DFT results

Calculations on Ca2FeO3 [Immm] with SevenNet-0 (machine-learned potential) (remark: not the ground state) yield an atomic volume of 13 Å3/atom.
With PET-OMat-S+D3(BJ) (machine-learned potential), we obtain for Ga₂MoWO₈F₂ [P4̄m2] (under uniaxial strain of -1.6% in the [100] direction) an atomic volume of 13 Å3/atom.
With DFT (r2SCAN), we obtain for SrMg₅ [P6/mmm] an atomic volume of 28 Å3/atom.
Calculations on Sn₂PbSi [P6̄m2] (under uniaxial strain of -3% in the [0001] direction) with DFT (PBEsol) yield an atomic volume of 32 Å3/atom.
With DFT-LDA, we obtain for BaAlAu₂Ga [I4̄m2] an atomic volume of 22 Å3/atom.
Calculations on MgZnS2 [P3m1] (+1% uniaxial strain along [1-100]) with DFT (PBEsol) yield an atomic volume of 21 Å3/atom.
With DFT (r2SCAN), we obtain for Zn₃CdSSe₂Te [P1] (under uniaxial strain of +0.8% in the [001] direction) an atomic volume of 25 Å3/atom.
Calculations on ScPdZnSn [F4̄3m] with hybrid DFT (HSE06) yield an atomic volume of 18 Å3/atom.